| compound | space group | method | volume [Å³/atom] |
|---|---|---|---|
| GdSc2InO6 | P-3m1 | MACE-MPA-0 (machine-learned potential) | 12.4 |
| ordered Sc₀.₅In₀.₅N | Pmmn, #59 | PET-OMAD-S (machine-learned potential) | 11.8 |